1. cesium cerium yttrium selenide Cs4Ce3YSe8 (space group R-3m): r2SCAN+rVV10 yttrium electric field gradient (V_zz) 1.53 ×10²¹ V/m², asymmetry parameter of the electric field gradient at Y 0.00
2. CaCu4Au (space group F-43m): r²SCAN calcium electric field gradient (V_zz) 0.00 ×10²¹ V/m², copper electric field gradient (V_zz) -4.88 ×10²¹ V/m², asymmetry parameter of the electric field gradient at Cu 0.00, absolute value of the nuclear quadrupole coupling constant of copper 26.0 MHz, position of the highest-frequency peak in the copper NQR spectrum 13.0 MHz, gold electric field gradient (V_zz) 0.00 ×10²¹ V/m²
3. NaAsF6 (space group Fm-3m): r²SCAN sodium electric field gradient (V_zz) 0.00 ×10²¹ V/m², arsenic electric field gradient (V_zz) 0.00 ×10²¹ V/m², fluorine electric field gradient (V_zz) 20.2 ×10²¹ V/m², asymmetry parameter of the electric field gradient at F 0.00
4. AgAl2O7B2 (space group C2): r²SCAN boron electric field gradient (V_zz) 2.67 ×10²¹ V/m², asymmetry parameter of the electric field gradient at B 0.18, absolute value of the nuclear quadrupole coupling constant of boron 2.62 MHz, position of the highest-frequency peak in the boron NQR spectrum 1.32 MHz